Simulation summary

Crystal  Space group  Case  Functional  Result
In3Ga2As4Sb  R3m  +1% biaxial strain in the (0001) plane  r2SCAN+D3(BJ)-ATM  cell volume per atom 28 Å³ per atom
AlYCl6  C2  -  MACE-MPA-0+D3(BJ) (machine-learned potential)  formation enthalpy -2.1 eV per atom
CdPdCaBa  R3m  -  PBEsol  Debye temperature ΘD from the average sound velocity 112.9 K
YIrP  P-62m  -  HSE06  electronic density of states near the Fermi level (within about 0.2 eV) 0.308 states/eV per atom